Calculated properties

(112) D022-TiGa₃ surface by DFT-r2SCAN => adsorption energy of whole CH4 in r2SCAN -0.09 eV
(010) CuGeAsS surface in No. 29 by DFT-r2SCAN => adsorption energy of whole CH4 in r2SCAN -0.09 eV
(110) chalcopyrite magnesium germanium arsenide surface by DFT-r2SCAN => adsorption energy of whole CH4 in r2SCAN -0.13 eV
(211) A15 Nb₃In surface by DFT-r2SCAN => adsorption energy of whole CH4 in r2SCAN -0.31 eV
(010) NiRuS₄ surface in No. 14 by DFT-r2SCAN => adsorption energy of whole CH4 in r2SCAN -0.17 eV
(001) ordered YTe₀.₈Se₀.₂ surface in No. 87 by DFT-r2SCAN => adsorption energy of whole CH4 in r2SCAN -0.15 eV
(101̄2) BaAgP surface in No. 194 by DFT-r2SCAN => adsorption energy of whole CH4 in r2SCAN -0.17 eV
Pt6B in C2/c, (001) surface by DFT-r2SCAN => adsorption energy of whole CH4 in r2SCAN -0.09 eV
(101̄0) ScFeGe surface in No. 189 by DFT-r2SCAN => adsorption energy of whole CH4 in r2SCAN -0.32 eV
(112̄0) ZnGa₄As₄S surface in No. 160 by DFT-r2SCAN => adsorption energy of whole CH4 in r2SCAN -0.09 eV
(001) terbium diselenide surface in No. 129 by DFT-r2SCAN => adsorption energy of whole CH4 in r2SCAN -0.07 eV
(112̄0) Sc₂Pd₃Sn surface in No. 164 by DFT-r2SCAN => adsorption energy of whole CH4 in r2SCAN -0.19 eV